Calculated properties

- 3R-MoS2, uniaxially strained by +2% along [1-100], zero transverse strain: GFN1-xTB (tight binding) (remark: doubtful: it relaxed to a cell whose proportions differ from the given one's by over 8%) total energy per atom referenced to zero strain 3.195 meV per atom, axial stress under uniaxial loading (tensile positive) 2.810 GPa
- wurtzite CdSe [P63mc, hexagonal], +1.6% biaxial strain parallel to (11-20), zero out-of-plane strain: PET-OMAD-S (machine-learned potential) total energy per atom referenced to zero strain 4.898 meV per atom, ⟨σ_∥⟩ (tension positive) 1.694 GPa
- AlIn3N2PAs [P1, triclinic], uniaxially strained by -3% along [001], zero transverse strain: DFT-PBEsol total energy per atom referenced to zero strain 8.896 meV per atom, axial stress under uniaxial loading (tensile positive) -5.107 GPa
- A15 V3Ir [Pm-3n], +3% uniaxial strain along [001]: SevenNet-0 (machine-learned potential) total energy per atom referenced to zero strain 1.555 meV per atom, axial stress under uniaxial loading (tensile positive) 1.461 GPa
- ZnAl4Sb4S [R3m, rhombohedral], +1.12% shear, axes [0001] and [1-100]: DFT (LDA) total energy per atom referenced to zero strain 0.287 meV per atom, τ 0.308 GPa
- c-BP, ε_[110] = -1%, uniaxial: PET-MAD-S 1.6 (machine-learned potential) total energy per atom referenced to zero strain 1.325 meV per atom, axial stress under uniaxial loading (tensile positive) -3.736 GPa
- wurtzite AlN [P63mc, hexagonal], +2.25% shear, axes [0001] and [1-100]: DFT-PBEsol total energy per atom referenced to zero strain 1.836 meV per atom, τ 2.492 GPa
- B2AsSb [R3m, rhombohedral], under biaxial strain of +0.8% in the (0001) plane: DFT-PBEsol total energy per atom referenced to zero strain 1.824 meV per atom, ⟨σ_∥⟩ (tension positive) 2.328 GPa
- Ba2BiSbO6 [C2/m, monoclinic], ε_[100] = +1%, uniaxial: rVV10 total energy per atom referenced to zero strain 0.737 meV per atom, axial stress under uniaxial loading (tensile positive) 1.556 GPa
- MgHg3S2Te2 [Pm], +1.6% biaxial strain in the (001) plane, other dimensions held: DFT-PBEsol total energy per atom referenced to zero strain 4.574 meV per atom, ⟨σ_∥⟩ (tension positive) 1.516 GPa
- LiYS2 [I41/amd, tetragonal], under biaxial strain of -1.6% in the (001) plane: mBEEF total energy per atom referenced to zero strain 5.554 meV per atom, ⟨σ_∥⟩ (tension positive) -2.713 GPa
- TiCr2 [Fd-3m], +3% biaxial strain in the (001) plane: MACE-MPA-0 (machine-learned potential) total energy per atom referenced to zero strain 9.875 meV per atom, ⟨σ_∥⟩ (tension positive) 4.177 GPa
- Sc2RuPt [P4/mmm, tetragonal], under biaxial strain of +1% in the (100) plane: SOGGA total energy per atom referenced to zero strain 3.026 meV per atom, ⟨σ_∥⟩ (tension positive) 3.055 GPa
- Ba2MgIn3 [Cm], +1.5% biaxial strain in the (001) plane: SevenNet-l3i5 (machine-learned potential) total energy per atom referenced to zero strain 2.252 meV per atom, ⟨σ_∥⟩ (tension positive) 0.711 GPa
- Cs2AgAuTe2 [P-6m2, hexagonal], ε_[0001] = -1%, uniaxial: BEEF-vdW total energy per atom referenced to zero strain 0.359 meV per atom, axial stress under uniaxial loading (tensile positive) -0.258 GPa
- RbKLi2Se2 [P4mm, tetragonal], under biaxial strain of -1.5% in the (110) plane: DFT-r2SCAN total energy per atom referenced to zero strain 2.132 meV per atom, ⟨σ_∥⟩ (tension positive) -0.924 GPa
- rock salt MgSe [Fm-3m, cubic], ε_[111] = -1.5%, uniaxial: SCAN+rVV10 total energy per atom referenced to zero strain 1.754 meV per atom, axial stress under uniaxial loading (tensile positive) -1.793 GPa
- Al2AsSb [R3m, rhombohedral], ε_[0001] = +2%, uniaxial: DFT-r2SCAN total energy per atom referenced to zero strain 3.785 meV per atom, axial stress under uniaxial loading (tensile positive) 2.322 GPa
- B3P2Sb [Imm2], +3.6% uniaxial strain along [100], other dimensions held: DFT-r2SCAN total energy per atom referenced to zero strain 16.81 meV per atom, axial stress under uniaxial loading (tensile positive) 10.75 GPa
- InGa2AlAs4 [Pmm2, orthorhombic], under biaxial strain of -0.8% in the (001) plane: DFT-r2SCAN total energy per atom referenced to zero strain 1.072 meV per atom, ⟨σ_∥⟩ (tension positive) -0.899 GPa
- Ba2Ag5LaSe5S [Cm], +1% biaxial strain in the (010) plane: PET-OMat-S (machine-learned potential) total energy per atom referenced to zero strain 1.227 meV per atom, ⟨σ_∥⟩ (tension positive) 0.729 GPa
- TiGeO4 [I-4m2], -2.4% biaxial strain in the (001) plane: PET-OMAD-S+D3(BJ) (machine-learned potential) total energy per atom referenced to zero strain 12.26 meV per atom, ⟨σ_∥⟩ (tension positive) -7.608 GPa
- Ruddlesden–Popper Sr3Ti2O7 [I4/mmm, tetragonal], +1.5% shear, axes [100] and [001]: DFT-r2SCAN total energy per atom referenced to zero strain 0.753 meV per atom, τ 1.245 GPa
- h-BN [P63/mmc, hexagonal], +2.4% shear, axes [11-20] and [0001]: GFN1-xTB (tight binding) total energy per atom referenced to zero strain 0.006 meV per atom, τ 0.007 GPa
- Na2LaScSeS3 [Pm, monoclinic], under biaxial strain of +2% in the (010) plane: optB86b-vdW total energy per atom referenced to zero strain 4.843 meV per atom, ⟨σ_∥⟩ (tension positive) 1.747 GPa
- GaAlN2 [Pmn21, orthorhombic], under biaxial strain of -3% in the (001) plane: DFT-PBEsol total energy per atom referenced to zero strain 29.81 meV per atom, ⟨σ_∥⟩ (tension positive) -14.79 GPa
- Mg4ZnO5 [I4/m, tetragonal], under biaxial strain of +1% in the (100) plane: DFT-PBEsol total energy per atom referenced to zero strain 1.693 meV per atom, ⟨σ_∥⟩ (tension positive) 3.093 GPa
- Hg2Zn3S2Te3 [Imm2, orthorhombic], ε_[100] = +1%, uniaxial: Stillinger-Weber (force field) total energy per atom referenced to zero strain 0.461 meV per atom, axial stress under uniaxial loading (tensile positive) 0.546 GPa
- Li2RaGeSe4 [I-42m, tetragonal], under biaxial strain of -0.8% in the (001) plane: DFT-PBEsol total energy per atom referenced to zero strain 0.679 meV per atom, ⟨σ_∥⟩ (tension positive) -0.530 GPa
- InBN2 [P-4m2, tetragonal], ε_[001] = -1.5%, uniaxial: SevenNet-l3i5+D3(BJ) (machine-learned potential) total energy per atom referenced to zero strain 1.847 meV per atom, axial stress under uniaxial loading (tensile positive) -3.836 GPa
- Mg3SSe2 [Immm], +2% biaxial strain in the (001) plane, other dimensions held: DFT-r2SCAN total energy per atom referenced to zero strain 7.992 meV per atom, ⟨σ_∥⟩ (tension positive) 3.217 GPa
- MgCu2GeTe4 [I-42m, tetragonal], under biaxial strain of +3% in the (001) plane: PBEsol+D3(BJ) total energy per atom referenced to zero strain 8.102 meV per atom, ⟨σ_∥⟩ (tension positive) 1.565 GPa